Calculated properties

* amorphous WO3 with 4.1 × 10¹⁴ OH/cm² (model of W native oxide), reaction Ru(tmm)(CO)3 → Ru(tmm)(CO)2* + CO (Ru(tmm)(CO)3 = tricarbonyl(trimethylenemethane)ruthenium) at a full inhibitor layer of 3-hexyne (bound by hexyne + H* → C6H11*; 2.7 per nm²), 1.46 nm² supercell, gas pressure 10 Pa: transition-state theory on optB88-vdW//r2SCAN+rVV10 (remark: not checked against measurements; from a constrained structure, not a true saddle; one patch of a glass that a learned potential made; with estimated vibrations) Arrhenius activation energy at 250 °C, relative to the adsorbed state 2.18 eV, log k (base 10, k in s⁻¹) for the surface reaction from the adsorbed state at 250 °C -8.0, log10 of the reverse rate constant in s⁻¹ at 250 °C 10.2, log10 of the probability of reaction per gas-surface collision at 250 °C -18.2
* non-crystalline RuO2 skin on Ru(0001) carrying 3.8 OH groups per nm² (native oxide of ruthenium, modelled), reaction Ru(EtCp)2 → C14H17Ru* + H* (by C-H scission; Ru(EtCp)2 = bis(ethylcyclopentadienyl)ruthenium), A = 1.57 nm² per cell: rev-vdW-DF2//r2SCAN+rVV10 (remark: not checked against measurements; its electronic state is in doubt; one patch of a glass that a learned potential made) ΔE, separated reactants → adsorbed products -1.57 eV
* amorphous HfO2 with 6.7 OH per nm², reaction Hf(NEtMe)4 → HfC12H32N4(H)* (in which the surface's O-H bond parts, with what it took from the surface in brackets; Hf(NEtMe)4 = tetrakis(ethylmethylamido)hafnium) at a full inhibitor layer of aniline (bound by aniline + OH* → C6H6N* + H2O; 4.2 per nm²), less one molecule per cell,, 1.19 nm² cell, gas at 10 Pa: transition-state theory on rev-vdW-DF2//r2SCAN+rVV10 (remark: not checked against measurements; one patch of a glass that a learned potential made; with estimated vibrations) log10 of the reverse rate constant in s⁻¹ at 250 °C 9.4
* bare W(110) surface, reaction Hf(MeCp)2Me(OMe) → Hf(MeCp)2(OMe)* + Me* (Hf(MeCp)2Me(OMe) = methoxo(methyl)bis(methylcyclopentadienyl)hafnium) at a full inhibitor layer of aniline (bound by aniline → C6H6N* + ½ H2; 2.7 per nm²), less one molecule per cell,, A = 1.48 nm² per cell: rev-vdW-DF2//r2SCAN+rVV10 (remark: not checked against measurements; a product has no bond to the surface, and might desorb) ΔE, separated reactants → adsorbed products -0.54 eV
* amorphous Ta2O5 with 4.7 OH per nm², carrying the product of O-H* + RuCpEt(CO)2 → O-Ru(C5H5)(CO)2* + C2H6, reaction Ru(C5H5)(CO)2* + H2 → RuH(C5H5)(CO)2* + H* (with that H on an atom that held the fragment, and then RuC7H6O2 leaves to the gas), 1.27 nm² cell, gas at 10 Pa: transition-state theory on optB88-vdW//r2SCAN+rVV10 (remark: not checked against measurements; an upper limit; one patch of a glass that a learned potential made; the slab has a lower form) base-10 logarithm of the per-site net rate in s⁻¹ at 150 °C, assuming no competing reactions -11.2, base-10 logarithm of the per-site net rate in s⁻¹ at 250 °C, assuming no competing reactions -8.4, base-10 logarithm of the per-site net rate in s⁻¹ at 350 °C, assuming no competing reactions -6.4, base-10 logarithm of the per-site net rate in s⁻¹ at 450 °C, assuming no competing reactions -5.0
* wurtzite CoO(0001) with 5.7 bridging OH per nm² (a model of cobalt's native oxide), reaction Ru(tmm)(CO)3 → Ru(tmm)(CO)2* + CO (Ru(tmm)(CO)3 = tricarbonyl(trimethylenemethane)ruthenium) at a full inhibitor layer of ethanol (bound by EtOH + OH* → C2H5O* + H2O; 5.7 per nm²), less one molecule per cell,, 1.40 nm² cell: optB88-vdW//r2SCAN+rVV10 (remark: not checked against measurements; this method nearly closes the oxide's gap) ΔE, separated reactants → adsorbed products 1.74 eV, reaction energy to the fully separated products, referenced to the separated reactants 1.75 eV
* Al2O3 (amorphous, bare surface), reaction Ru(tmm)(CO)3 → Ru(tmm)(CO)2* + CO (Ru(tmm)(CO)3 = tricarbonyl(trimethylenemethane)ruthenium) at a full inhibitor layer of aniline (bound by aniline → C6H6N* + H*; 2.7 per nm²), less one molecule per cell,, 1.11 nm² supercell, gas pressure 10 Pa: transition-state theory on rev-vdW-DF2//r2SCAN+rVV10 (remark: not checked against measurements; an unconfirmed saddle; one patch of a glass that a learned potential made; with estimated vibrations) base-10 logarithm of the per-site net rate in s⁻¹ at 150 °C, assuming no competing reactions -15.3, base-10 logarithm of the per-site net rate in s⁻¹ at 250 °C, assuming no competing reactions -12.3, base-10 logarithm of the per-site net rate in s⁻¹ at 350 °C, assuming no competing reactions -10.2
* amorphous Si2N2O with 1.7 NH2, 3.4 OH and 3.4 NH per nm², reaction O-[C3H9Si]* + Hf(NMe2)4 → O-Hf(NMe2)3* + [C3H9Si]NMe2 (Hf(NMe2)4 = tetrakis(dimethylamido)hafnium) at a full inhibitor layer of (dimethylamino)trimethylsilane (bound by SiMe3(NMe2) + H* → SiC3H9* + C2H7N; 2.5 per nm²), 1.18 nm² cell: r2SCAN+rVV10 (remark: not checked against measurements; an unconfirmed saddle; its edge-sharing tetrahedra may be unusually reactive; one patch of a glass that a learned potential made; the slab has a lower form) saddle-point energy relative to the isolated reactants 1.85 eV, activation barrier relative to the adsorbed state 2.54 eV
* non-crystalline SiO2 with 4.1 surface OH groups per square nanometer, reaction C8H11O2Si* + H2O → C8H12O3Si + H* at a full inhibitor layer of trimethoxy(phenyl)silane (bound by SiPh(OMe)3 + H* → SiC8H11O2* + CH4O; 2.1 per nm²), A = 1.45 nm² per cell: HSE06-D3(BJ)//r2SCAN+rVV10 (remark: r2SCAN+rVV10 missed its lab check on layers' densities and losses; one patch of a glass that a learned potential made; the slab has a lower form) ΔE, separated reactants → adsorbed products -0.06 eV, reaction energy to the fully separated products, referenced to the separated reactants 0.94 eV, energy cost of desorbing the volatile by-product 1.00 eV
* bare Cu(100) surface, reaction [C4H9S]* + Ru(EtCp)2 → EtCp* + [C4H9S]Ru(EtCp) (Ru(EtCp)2 = bis(ethylcyclopentadienyl)ruthenium) at a full inhibitor layer of butanethiol (bound by BuSH → C4H9S* + ½ H2; 5.9 per nm²), less one molecule per cell,, A = 1.01 nm² per cell: optB88-vdW//r2SCAN+rVV10 (remark: not checked against measurements; a higher saddle may lie on the way; an inhibitor lifts off the surface, over an unknown barrier; crowded by its periodic images; from a constrained structure, not a true saddle; includes a rearrangement of the surface; the reference layer relaxed to a lower form; the top may be a constrained point on the way into the layer) activation barrier relative to the adsorbed state 3.26 eV
* TiN(111), with a full layer of O in the places of the next N, and H on one O in three, reaction O-H* + Ru(cymene)(chd) → O-Ru(chd)(cymene·H)* (Ru(cymene)(chd) = (1,3-cyclohexadiene)(p-cymene)ruthenium), 0.93 nm² cell: optB88-vdW//r2SCAN+rVV10 (remark: r2SCAN+rVV10 missed its lab check on barriers; crowded by its periodic images; from a constrained structure, not a true saddle) activation barrier relative to the adsorbed state 1.20 eV
* a-MoO3 surface (4.1 OH nm⁻²) representing the native oxide of molybdenum, reaction Ru(tmm)(CO)3 → Ru(tmm)(CO)2* + CO (Ru(tmm)(CO)3 = tricarbonyl(trimethylenemethane)ruthenium) at a full inhibitor layer of bis(dimethylamino)dimethylsilane (bound by SiMe2(NMe2)2 + H* → SiC4H12N* + C2H7N; 2.0 per nm²), less one molecule per cell,, A = 1.46 nm² per cell: optB88-vdW//r2SCAN+rVV10 (remark: not checked against measurements; one patch of a glass that a learned potential made) ΔE, separated reactants → adsorbed products 0.19 eV, reaction energy to the fully separated products, referenced to the separated reactants 0.46 eV
* NiSi(010) (bare, space group Pnma, shortest axis b), reaction Hf(NMe2)4 → C8H23HfN4* + H* (by C-H scission; Hf(NMe2)4 = tetrakis(dimethylamido)hafnium) at a full inhibitor layer of butanethiol (bound by BuSH → C4H9S* + H*; 4.4 per nm²), less one molecule per cell,, A = 1.13 nm² per cell: optB88-vdW//r2SCAN+rVV10 (remark: not checked against measurements; a product has no bond to the surface, and might desorb; the inhibitors move aside, over an unknown barrier; the reference layer relaxed to a lower form; the slab has a lower form) ΔE, separated reactants → adsorbed products 0.58 eV
* bare Ru(0001) surface, reaction Co(CO)3(NO) → Co(CO)3(NO)* (between the inhibitors) at a full inhibitor layer of (dimethylamino)trimethylsilane (bound by SiMe3(NMe2) → SiC5H14N* + ½ H2; 1.9 per nm²), 1.57 nm² supercell, gas pressure 10 Pa: transition-state theory on optB88-vdW//r2SCAN+rVV10 (remark: not checked against measurements; from a constrained structure, not a true saddle; the inhibitors move aside, over an unknown barrier; the top may be a constrained point on the way into the layer; with estimated vibrations) log k (base 10, k in s⁻¹) for the surface reaction from the adsorbed state at 250 °C 5.2
* H–Si(110) (every top-layer Si singly H-terminated), Ge2H6 adsorbed, 1.25 nm² supercell, gas pressure 10 Pa: transition-state theory on rev-vdW-DF2//r2SCAN+rVV10 (remark: not checked against measurements) log10 θ_eq of the intact molecule at 250 °C, neglecting reactions -9.7
* bare Mo(110) surface, reaction MoO2Cl2 → MoOCl2* + O* at a full inhibitor layer of (dimethylamino)dimethyl(octyl)silane (bound by SiMe2(nOct)(NMe2) → SiC12H28N* + ½ H2; 2.6 per nm²), 1.54 nm² supercell, gas pressure 10 Pa: transition-state theory on optB88-vdW//r2SCAN+rVV10 (remark: not checked against measurements; from a constrained structure, not a true saddle; the top may be a constrained point on the way into the layer; with estimated vibrations) log10 of the probability of reaction per gas-surface collision at 400 °C -1.3